First-principles data

HSEsol run on cesium copper antimonide Cs2CuSb (Cmcm) finished: ΔHf = -0.27 eV atom⁻¹
r2SCAN+rVV10 run on SrCu2S2 (P-3m1) finished: ΔHf = -1.09 eV atom⁻¹